Simulation summary

formula	symmetry	case	method	result
zinc-blende SiGe	F-43m	Ga on Si's site next to Sb on Si's site, an ordered alloy	hybrid DFT (HSE06)	binding energy Eb (Ga_Si[-] + Sb_Si[+] → (Ga_Si-Sb_Si)[0], positive if bound) 0.29 eV
VO(PO4) (vanadyl phosphate)	No. 85	-	r2SCAN+rVV10	vertical distance between the top and bottom atoms of a layer 5.79 Å; relaxation strain of the exfoliated layer -1.8 %; d_interlayer (bulk) 4.24 Å; d_min (interlayer, atom to atom) 2.67 Å
Bi4 Sb3 Te1 (10-1)	No. 6	top layer SbTe, then 2 Bi	r2SCAN+rVV10	vacuum work function 4.26 eV
GeO2 (germanium dioxide)	No. 136	Cl_i migration, rutile, q = +1	hybrid DFT (HSE06)	[0 0 1] migration barrier 0.93 eV
chalcopyrite BeGeN2	-	Ge-site Mn (Mn_Ge)	hybrid DFT (HSE06)	trap level Et − Ev (+/0) 1.51 eV; donor ionization energy (+/0) 2.95 eV; acceptor ionization energy (0/-) 2.02 eV; trap depth Ec − Et (0/-) 2.44 eV; trap level Et − Ev (-/2-) 2.89 eV; trap depth Ec − Et (-/2-) 1.57 eV
Ir1 P1 Sr1 (100)	No. 198	top layer P, then Sr	DFT (r2SCAN)	average surface stress (fxx + fyy)/2 (positive in tension) 0.6 N/m
PdSeO3 (palladium selenite)	No. 12	Pd self-interstitial (Pd_i)	r2SCAN+rVV10 with HSE06 band edges	luminescence band width at 300 K for capture of an electron by the defect with charge +1 0.35 eV
Cs1 Sm1 Te3 Zn1 (010)	No. 63	top layer Cs, then 2 Te	r2SCAN+rVV10	surface formation energy 0.41 J/m²
Sr3Si0.25Ge0.75O	Pnma	random alloy	hybrid DFT (HSE06)	calculated Eg 0.71 eV
BaS2O7 (barium pyrosulfate)	No. 2	(001) slab, top layer a half layer of Ba, then 3 O, from the bulk band edges	hybrid DFT (HSE06)	VBM depth below vacuum 7.47 eV
C10Cl8 (octachloronaphthalene)	No. 14	vacancy on the Cl sublattice (V_Cl), on the 4e position, fractional coordinates 0.25, 0.57, 0.26	r2SCAN+rVV10 with HSE06 band edges	ZPL for capture of a valence-band hole (initial charge state -1) 2.22 eV; lattice relaxation energy for hole capture by the -1 charge state 0.37 eV; ⟨ħω⟩ (h⁺ capture, initial q = -1) 96 meV; classical energy barrier for hole capture by multiphonon emission at charge -1 2.31 eV; emission peak energy for radiative hole capture in charge state -1 1.85 eV; PL band width W(300 K) for hole capture by the -1 state 0.46 eV
BaMnFeF7	P21/c	(011) surface, ending in F over F, half a plane of F and BaFeF, from the bulk band edges	hybrid DFT (HSE06)	electron affinity χ 4.13 eV